DFT results

| Compound | Space group | Functional | Result |
|---|---|---|---|
| ordered Zr0.5Ti0.5N | P4/mmm, no. 123 | PBE | volume 11.0 Å³/atom |
| TiTaCoAl3 | Amm2 | r²SCAN | density of states within about 0.2 eV of the Fermi level 0.400 states/eV per atom |